Simulation summary

V3N2 (R-3c), (0001) surface, 4.7 Å film | LDA | density of states within about 0.2 eV of the Fermi level: 1.386 states/eV per atom
Sc4CoNi3 (P4/mmm), (110) surface, 8.8 Å film | PBEsol | density of states within about 0.2 eV of the Fermi level: 0.675 states/eV per atom | largest spin moment on one atom: 0.000 μB
ZnCuMg4 (100) (I422), film thickness 13.1 Å | PBEsol | density of states within about 0.2 eV of the Fermi level: 0.428 states/eV per atom
MoTi2HfN4 (P-3m1) | r2SCAN+SOC | density of states within about 0.2 eV of the Fermi level: 0.419 states/eV per atom